Calculated properties

Q: What does PET-OMat-S (machine-learned potential) give for tetragonal lithium indium oxide (-2.4% biaxial strain in the (001) plane)?
A: The mean atomic volume is 11.4 A^3/atom.